r²SCAN, with faces that a learned potential relaxed and DFT didn't gives TiTa8N (P4/nmm, no. 129) a formation energy of a 5 nm particle, from slabs that a learned potential relaxed and DFT didn't of 0.001 eV per atom.
r²SCAN+rVV10 gives Na2InGaTe4(110) surface (I-42m, no. 121) (remark: may be polar) a surface energy of 0.68 J/m2.
r²SCAN+rVV10 gives Sc2Cr2GeO11 (R-3, no. 148) a formation energy of -2.40 eV/atom.
r²SCAN+U predicts that CaYNiTaO6 (P21) has a formation energy of -3.13 eV/atom.
HSE06 predicts that K4O(SO4) (Cmc21, no. 36) has a calculated band gap of 2.99 eV.
r2SCAN gives Cu2As2TeSe (Pmn21) a density of 5.82 g/cm³, an energy above competing phases of 9 meV/atom, a cohesive energy of 3.16 eV/atom and a states at Fermi level of 0.14 per eV per atom.
r2SCAN predicts that a neutral Ce vacancy (VCe) in Na2CeO3 (C2/m, no. 12) has a change of the net moment by a vacancy of 2 μB.
r²SCAN+rVV10 gives Li2PbZn3O6 (P31m, no. 157) a shear modulus of 32 GPa and a Young's modulus of 88 GPa.